At the rev-vdW-DF2 level, SiH3 adsorbed on Rh(111) precovered with 1.3 acac per nm² (1.57 nm² cell, acac: acetylacetonate) (remark: a bond is so stretched that an adsorbate may be little more than its pieces; an adsorbed state may be short-lived) shows a shortest bond from adsorbate Si to surface Rh of 2.28 Å, a shortest bond from adsorbate H to surface Rh of 1.61 Å and a Si-H bond length within the adsorbate of 1.50 Å.